Calculated properties

* IrCo5Ni in Cm: SevenNet-l3i5 (machine-learned potential) volume per atom 11.7 Å3/atom
* triclinic MoPt2Se2S3Te in P1: DFT-r2SCAN calculated energy band gap 0.31 eV
* orthorhombic Co2N in Pnnm: TASK (remark: doubtful: the average over energy may be far from the value at the Fermi level itself, and can even change the other way) average DOS within approximately ±0.2 eV of the Fermi level 0.822 states/eV per atom
* hexagonal FeCo9 in P-6m2: DFT-PBEsol length of lattice vector a 2.454 Å, c 19.99 Å
* rock-salt MgSe, tin substituting for selenium, sublattice concentration 1/27: DFT-r2SCAN length of lattice vector a 5.497 Å, mean dopant-site bond length (CN = 6) 2.874 Å, ΔV_atom/V_atom 1.315 %
* rhombohedral HfTi7C4N4 in R3m: DFT-HSE06 average DOS within approximately ±0.4 eV of the Fermi level 0.208 states/eV per atom
* orthorhombic Ca2CdAsSb in Cmc2_1, (100)-oriented surface, t_film = 4.4 Å: WC (remark: doubtful: it includes the strain energy of another functional's geometry) surface formation energy 0.80 J/m2
* orthorhombic Cd2HgS3 in Cmc2_1: DFT-r2SCAN volume per atom 25.7 Å3/atom